A surface O atom (bonded to H and Si, and to Hf of the adsorbate; level with the adsorbate-free surface's top heavy atom) beside the adsorbed product of the step O-Hf(NEtMe)3* + Me2NNH2 → O-Hf(NEtMe)2(NHNMe2)* + HNEtMe (earlier: Hf(NEtMe)4 binds at O-H and loses NEtMe as HNEtMe) on α-cristobalite SiO2(101) with 4.9 single silanols per nm² (coverage 0.61 per nm²) was studied in HSE06 ΔSCF on r2SCAN+rVV10 geometries (remark: its lab check passed, but had no case like this; the product may have lower forms), where its O 1s binding energy (referenced to the vacuum level of the adsorbate-free surface, calibrated to one measured line) equals 538.84 eV and its O 1s relative binding energy (substrate line set to zero) equals 0.89 eV.